Calculated properties

## Sr2AuSb (Fm-3m), (321) surface
r2SCAN meta-GGA results
surface energy: 0.6 J/m2

## Ho4PS3 (I4/mmm)
r2SCAN meta-GGA results
crystal density: 7.80 g/cm^3
energy above the convex hull of competing phases: -2 meV per atom
total density of states (TDOS) at E_F: 0.35 per eV per atom

## HfSn (P213)
DFT (PBEsol) results
formation energy per atom: -0.3 eV/atom

## eta2-CuAl
r2SCAN meta-GGA results
ρ_ph(300 K) along the best-conducting direction (r2SCAN, SOC-corrected where applicable): 4.06 micro-ohm cm

## NaAl2Ge2 (P63/mmc)
r2SCAN meta-GGA results
atomic volume: 22 Å3/atom

## Ca2HgTl (Amm2)
r2SCAN meta-GGA results
spin polarization P of the electric current (P < 0 for minority spin): 0.00 %
lowest plasma frequency ω_p along any direction: 1.93 eV
plasma frequency maximized over polarization directions: 5.25 eV
ρλ figure of merit: 22.5 10⁻¹⁶ Ω m²
resistivity × electron MFP, best axis: 12.2 10⁻¹⁶ Ω m²
resistivity scaling figure of merit ρ_0 × λ (worst axis): 64.5 10⁻¹⁶ Ω m²

## HoY7O12 (I212121)
r2SCAN meta-GGA results
modulus of rigidity (G): 67 GPa
Young's modulus: 174 GPa

## Sr3CuMnO6 (C2/c), temperature: 300, mass of: Cu, mass: 300.0
Boltzmann equation in r2SCAN+U, with Cu's mass set to 300 results
mean relative phonon linewidth at 300 K (BTE, r2SCAN+U, one element's mass changed): 2.02 %
off-diagonal fraction of the phonon thermal conductivity at 300 K in an r2SCAN+U BTE calculation with the mass of one atomic species changed: 7.22 %
four-phonon scattering fraction for heat-carrying phonons at 300 K (BTE, r2SCAN+U, one element's mass changed): 3.2 %
mean free path above which phonons carry half of the heat at 300 K (Boltzmann transport equation, r²SCAN+U, altered mass for one element): 50.1 nm

## ScSbTe (Pnma), (001) surface
r2SCAN+rVV10 results
remark: perhaps lowered by a distortion
surface energy: 0.7 J/m2

## Al4SiO8 (C2/m)
r2SCAN meta-GGA results
lattice thermal conductivity along the a axis at 300 K from the Boltzmann transport equation with r2SCAN: 17.21 W m-1 K-1
b-axis κ_l at T = 300 K obtained by solving the BTE with the r²SCAN functional: 41.48 W m-1 K-1
c-axis lattice thermal conductivity at 300 K from the Boltzmann transport equation with r2SCAN: 22.65 W m-1 K-1
MFP below which phonons contribute 50% of κ_lat at 300 K (r²SCAN, BTE): 50.4 nm
average lattice thermal conductivity κ_L at 300 K without isotope scattering (Boltzmann transport equation, r2SCAN): 27.88 W m-1 K-1
Γ_4ph/Γ_total of heat-carrying phonons at 300 K (r2SCAN, BTE): 3.4 %

## HP-bismuth sesquioxide
a photodiode's simulation (drift-diffusion, with HSE06's gap and AMSET on r2SCAN's bands) results
photodiode 3 dB bandwidth: 5.12 GHz
η × f_3dB: 2.71 GHz
saturation photocurrent per unit area: 4838.0 A/cm²

## cobalt arsenide sulfide (CoAsS) (P213)
r2SCAN+rVV10 results
crystal density: 6.47 g/cm^3
energy above the convex hull of competing phases: 7 meV per atom
cohesive energy of the solid: 4.22 eV/atom
experimental value: density = 6330 kg/m³ (cobaltite)

## Cu2Ga2Te3S (Fmm2)
r2SCAN+rVV10 results
calculated E_gap: 0.1 eV

## Ag2SiO3 (P212121)
r2SCAN meta-GGA results
crystal density: 6.01 g/cm^3
energy above the convex hull of competing phases: 13 meV per atom
cohesive energy of the solid: 4.71 eV/atom
experimental value: density = 6070 kg/m³ (orthorhombic)

## Sr4Bi2O (I4mm)
strained cells' levels (r2SCAN, without spin-orbit coupling) results
deformation potential constant for holes: 2.7 eV

## TaOsTe4 (Pmn21)
r2SCAN+rVV10 results
magnetization M: 0.0 μB per atom